ordered Ga0.25Al0.75P0.75As0.25 (space group Pm), neutral As monovacancy, supercell of 32 atoms by revTPSS (remark: doubtful) → total magnetic moment per cell 0.446 Bohr magnetons, maximum local spin moment 0.069 Bohr magnetons
CuC2N3 (space group Cmcm), Ir-for-Cu substitution, 1 out of 6 by HISS (remark: doubtful) → calculated largest spacing between adjacent energy levels near the Fermi level 1.838 eV